First-principles data

## amorphous SiO2 with 4.1 OH per nm², tetrakis(ethylmethylamido)hafnium adsorbed on a full inhibitor layer of butylphosphonic acid (bound by BuPO3H2 + OH* → PC4H10O3* + H2O; 3.4 per nm²), less one molecule per cell,, 1.45 nm² cell
transition-state theory on rev-vdW-DF2//r2SCAN+rVV10 results
remark: not checked against measurements; one patch of a glass that a learned potential made; the slab has a lower form; with estimated vibrations
Arrhenius activation energy of molecular desorption at 250 °C: 1.28 eV
decadic logarithm of the molecular desorption rate constant in s⁻¹ at 150 °C: 9.6
decadic logarithm of the molecular desorption rate constant in s⁻¹ at 250 °C: 12.5